## Sr₃LaMg₈ (R3m, #160)
DFT (r2SCAN) results
volume: 30.6 Å³ per atom

## Sc₃RuZn₂ (P4/mmm, #123)
DFT (r2SCAN) results
volume: 17.8 Å³ per atom